Computed values

substitutional W at the Cu site 3.5 Å below the Al-terminated θ-CuAl2(001) surface | BEEF-vdW on rescaled rev-vdW-DF2 geometries (remark: the same calculation in rev-vdW-DF2 missed its lab check on pure metals) | substitution energy (W taken from solid W, Cu returned to solid Cu) 1.79 eV
Mo in place of one Si atom in the top plane of the Si-terminated C49-TiSi2(021) surface, axes a < c < b | RPBE on rescaled rev-vdW-DF2 geometries (remark: the same calculation in rev-vdW-DF2 missed its lab check on pure metals; the real surface would probably be partly covered by its own adatoms; metastable, as the impurity lies lower away from the site) | substitution energy (Mo taken from solid Mo, Si returned to solid Si) 1.86 eV | segregation energy (from the like site 5.4 Å deep, negative if this site is favored) 0.44 eV